DFT results

| formula | space group | case | functional | result |
|---|---|---|---|---|
| SrCaNi3 | P3m1 | - | DFT-r2SCAN | density of states within about 0.2 eV of the Fermi level 0.820 states/eV per atom |
| La-V-Sn compound LaV6Sn6 | P6/mmm | substitutional Sb on the Sn site (Sb_{Sn}) (site 1 of 3), substituted fraction x = 1/18 | DFT-HSE06 | density of states within about 0.4 eV of the Fermi level 0.378 states/eV per atom |
| ordered Cd0.5Zn0.5O | P-4m2 | neutral O vacancy (V_{O}) (next to 4 Cd), supercell size: 32 atoms | DFT-HSE06 | calculated widest gap near the Fermi level 1.885 eV; calculated gap between filled and empty levels 1.885 eV |
| MgSiO3 post-perovskite | Cmcm | substitutional Re on the Mg site (Re_{Mg}), with 25% rhenium | optB88-vdW | net spin moment of the cell 0.999 μB; largest spin moment on one atom 0.786 μB |